First-principles data

According to transition-state theory on r2SCAN+rVV10 (no better than guessing on published processes), the initial uptake of MoO2Cl2 after the inhibitor CF3COOH (100 Pa; a layer with a one-molecule gap in each cell wherever it stays) on bare Mo(110) versus amorphous Si3N4 with 4.3 NH2 and 4.3 NH per nm² (precursor at 10 Pa) (remark: this method missed its lab check on sticking probabilities; first steps on ideal surfaces, not a film's selectivity; one patch of a glass that a learned potential made; the limits are for a further step that takes 1 s or no time; the slab has a lower form; this approach missed its lab check on selectivity; uptake on Mo(110) is rough; uptake on Si3N4 may be too high) has a lower estimate of log10 of the relative uptake rate, Mo(110) vs. Si3N4, at T = 400 °C of 2.1 and an upper bound for the uptake rate on Mo(110) relative to that on Si3N4, as log10, at 400 °C of 5.9.